DFT results

According to PET-OMat-S (machine-learned potential), Pt2Pd2Sn (C2/m) has a lowest zone-center optical phonon frequency (negative if imaginary) of 87.12 cm-1.